Experimentally, Ag (Fm-3m) has a shear modulus of 28.6 GPa, a Young's modulus of 82.7 GPa (isotropic), a C11 of 124 GPa (fcc, 298 K), a C12 of 93.4 GPa (fcc, 298 K) and a C44 of 45.4 GPa (cubic, 298 K). With DFT (PBE), we obtain for Ag in #225 an average v<sub>F</sub> of 13.93 10⁵ m/s, a Voigt–Reuss–Hill shear modulus of 27.43 GPa, a Young's modulus (Voigt–Reuss–Hill average) of 74.76 GPa, an elastic stiffness coefficient c<sub>11</sub> of 110.6 GPa, an elastic stiffness coefficient c<sub>12</sub> of 81.01 GPa and an elastic stiffness coefficient c<sub>44</sub> of 41.42 GPa.
Calculations on PtHg in P4/mmm with DFT (PBEsol) (remark: doubtful) yield an average v<sub>F</sub> of 10.38 10⁵ m/s.
Calculations on InAlNSb in #156 with r2SCAN meta-GGA (remark: doubtful) yield an average v<sub>F</sub> of 4.285 10⁵ m/s.
With DFT (PBEsol), we obtain for Ni2NCl in P-4m2 an average v<sub>F</sub> of 1.454 10⁵ m/s.
With DFT (PBEsol), we obtain for IrCo<sub>2</sub>Al in #71 an average v<sub>F</sub> of 2.300 10⁵ m/s, a spin polarization near E<sub>F</sub> of -53.50 % and a highest spin magnetic moment among all atomic sites of 1.537 μB.
With DFT (PBE), we obtain for WMoN<sub>2</sub> in #156 (+2% biaxial strain in the (10-10) plane) (remark: doubtful) an average v<sub>F</sub> of 3.466 10⁵ m/s.
Calculations on HfMoN<sub>2</sub> in #164 with DFT (PBE) yield an average v<sub>F</sub> of 3.660 10⁵ m/s.
With r²SCAN+rVV10, we obtain for 1T-GeSe<sub>2</sub> in #164 (on the lattice of SnSe2) an average v<sub>F</sub> of 3.258 10⁵ m/s.